| Compound | Symmetry | Case | Functional | Remark | Specific surface energy [J/m2] |
|---|---|---|---|---|---|
| orthorhombic Zr-Pd-Cu compound ZrPd₂Cu | Pmmn | (100)-oriented surface, 9.1 Å thin film | DFT-r2SCAN | - | 1.68 |
| orthorhombic ZrNi₅B₂ (zirconium nickel boride) | Immm | (100)-oriented surface, 8.4 Å thin film | DFT-HSE06 | doubtful: it includes the strain energy of another functional's geometry | 2.45 |
| tetragonal Pd-Au-Zn compound Pd₃AuZn₄ | P4/mmm | (110)-oriented surface, 10.2 Å thin film | r²SCAN+SOC | doubtful: it includes the strain energy of another functional's geometry | 1.32 |
| tetragonal Pd-In compound PdIn₂ | I4/mcm | (100)-oriented surface, 6.5 Å thin film | BLYP | doubtful: it includes the strain energy of another functional's geometry | 0.22 |